Simulation summary

Calculations on C$_6$H$_{12}$CaO$_{12}$S$_2$ (P$\bar{1}$) with r²SCAN+rVV10 yield a bulk modulus of 23 GPa.
Calculations on PaMnH$_6$ (R$\bar{3}$m) with r2SCAN meta-GGA yield a bulk modulus of 127 GPa.
With r2SCAN meta-GGA, we obtain for La3Au4Zn2 (Amm2) a bulk modulus of 79 GPa.
With r2SCAN meta-GGA, we obtain for Sc$_3$OsC$_4$ (Immm) a bulk modulus of 203 GPa.
Calculations on HfMnB$_4$ (P6/mmm) with r2SCAN meta-GGA yield a bulk modulus of 228 GPa.
With r2SCAN meta-GGA, we obtain for Mn6FeIr (P4/mmm) a bulk modulus of 124 GPa.
With r2SCAN meta-GGA, we obtain for Y3NiIn3Ga2 (P-62m) a bulk modulus of 83 GPa.
Calculations on La8RuAg2C (P-1) with r2SCAN meta-GGA yield a bulk modulus of 37 GPa.